Simulation summary

r2SCAN + spin-orbit coupling run on ordered CdSn0.5Si0.5P2 in I-4 finished: intrinsic charge-carrier density (ni, 900 K) = 4e+15 per cm³
r2SCAN + spin-orbit coupling run on Ag3TaTe2Se2 in Cmm2 finished: intrinsic charge-carrier density (ni, 900 K) = 2.4e+16 per cm³